| crystal | method | remark | energy of a surface-bond-breaking form relative to the ground-state intact form [eV] |
|---|---|---|---|
| 3-atom Ru nucleus on low-cristobalite SiO<sub>2</sub>(101) covered with 4.9 NH<sub>2</sub> per nm² | r²SCAN+rVV10 | the surface is metastable, as it has a lower form; this method missed its lab check; reactions weren't searched for, so a lower one may exist | -1.13 |
| 5-atom Re cluster on clean beta-phase Mo<sub>2</sub>N(001) | DFT-PBEsol | the same calculation in r2SCAN+rVV10 missed its lab check; reactions weren't searched for, so a lower one may exist | -1.98 |
| a 6-atom Nb cluster on Ru(0001), with a full layer of H in fcc hollows | r²SCAN+rVV10 | this method missed its lab check; reactions weren't searched for, so a lower one may exist | -6.72 |
| Al_5 on hydroxylated m-HfO<sub>2</sub>(-111) (2.3 terminal and 2.3 bridging OH groups per nm²) | r²SCAN+rVV10 | this method missed its lab check; reactions weren't searched for, so a lower one may exist | 0.05 |